Simulation summary

a 2-atom Rh cluster on α-cristobalite SiO2(101) with 2.4 OSiMe3 and 2.4 OH per nm², lowest form found, unreacted with the surface by rev-vdW-DF2 (remark: the same calculation in r2SCAN+rVV10 missed its lab check; an atom lies within the surface; may include a change of the surface itself; rests on an intact structure that is metastable against reacting with the surface) → energy gain per atom on clustering of isolated adatoms (positive if clustering is favourable) 0.72 eV, E_detach (one atom to an isolated adatom) 1.44 eV
C replacing O, plus added H, near the interface of an amorphous HfO₂ layer on amorphous InGa₃Zn₂O₈, 0.1 Å into the amorphous HfO2 from interface 1 by hybrid DFT (HSE06) (remark: one site in one model; includes a wider rearrangement of the stack; the passivant doesn't stay bonded at the defect; not checked against measurements) → hydrogen binding energy with respect to interstitial H 4.9 Å into amorphous InGa₃Zn₂O₈ (positive = bound), Fermi level at the valence-band maximum of amorphous InGa₃Zn₂O₈ -0.86 eV, E_bind (> 0 if bound) relative to interstitial H 4.9 Å into amorphous InGa₃Zn₂O₈, E_F at mid-gap (a-InGa₃Zn₂O₈) -0.86 eV, binding energy relative to interstitial H 4.9 Å into amorphous InGa₃Zn₂O₈, bound positive, Fermi level at the amorphous InGa₃Zn₂O₈ conduction band edge -0.86 eV
In-Ga-Zn oxide (amorphous, 1:1:2 metal atomic ratio), O atom (bonded to 3 In and 1 Zn; 3.58 Å from the defect) at interstitial H (charge -1; as a hydroxyl; nearest metals Zn at 2.5 Å, Zn at 2.6 Å, Ga at 2.7 Å, In at 2.9 Å and Zn at 3.0 Å) by DFT (r2SCAN) (remark: not checked against measurements; a learned potential made the glass; metals trap two of the electrons, and in HSE06 such forms are almost never as stable as charge +1; includes a lasting rearrangement of the glass; without the cell's charged background, about 0.2 eV higher per unit of positive charge; with the core hole its sign may differ) → O 1s XPS binding energy shift (initial-state approximation) referenced to the mean of all O sites in the defect-free film 0.20 eV, O 1s BE shift (initial state only, same atom, defective minus pristine) -0.15 eV
H-terminated Si(100)-(2×1) (one H per dimer atom), band of the rock of CH3 bonded to C (mixed with the symmetric Mo-N stretch of N bonded to C and Mo; the highest in wavenumber of 5 such; one mode per cell) at the reacting site after the step Si-H* + Mo(NtBu)2(NMe2)2 → Si-Mo(NtBu)2(NMe2)* + HNMe2, 1.2 nm² cell by rev-vdW-DF2 (remark: not checked against measurements; the product may have lower forms) → integrated IR absorption intensity per cell, polarised along the surface normal 0.7 km/mol
non-crystalline Ga-Zn oxide of metal composition Ga:Zn = 5:1, O atom (bonded to 2 Ga and 1 Zn at 1.83 to 1.91 Å), defect-free, quenched sample 3 by LAK on r2SCAN geometries (remark: such values missed their lab check; a learned potential made the glass) → C_Q(¹⁷O) 4.12 MHz
HCl* on NiSi₂(111) (Si-terminated) with 15.6 Ni per nm² pre-adsorbed, 1.15 nm² cell by r2SCAN+rVV10//rev-vdW-DF2 (remark: the same calculation in rev-vdW-DF2 missed its lab check on clean surfaces; it binds differently on the clean surface) → change in adsorbate binding energy from the clean surface (positive = weakened, negative = strengthened) -0.32 eV
amorphous Ga-Zn oxide (Ga:Zn = 1:2), Ga atom (bonded to 4 O; 3.54 Å from the defect) at an O vacancy holding one H (charge +1; as H on metal; the missing O was bonded to 1 Ga and 3 Zn; nearest metals Zn at 1.8 Å, Zn at 1.9 Å, Zn at 2.8 Å, Ga at 3.0 Å and Zn at 3.2 Å) by HSE06 on r2SCAN geometries (remark: such values missed their lab check; a learned potential made the glass; includes a lasting rearrangement of the glass) → nuclear quadrupole coupling constant C_Q of ⁷¹Ga 9.5 MHz
the gas-phase protolysis AlH(CH3)2 + (CH3)3CNH2 → Al((CH3)3CNH)(CH3)2 + H2 by ωB97M-V//ωB97X-D3(BJ) → Eckart tunneling correction factor for the highest transition state at 100 °C 1.4, Eckart tunneling correction factor for the highest transition state at 200 °C 1.3, Eckart tunneling correction factor for the highest transition state at 300 °C 1.2, Eckart tunneling correction factor for the highest transition state at 400 °C 1.1